Computed values

Task: estimate the r2SCAN meta-GGA result for β-moly disilicide (space group P6$_{2}$22).
Answer: calculated VBM–CBM gap 0.2 eV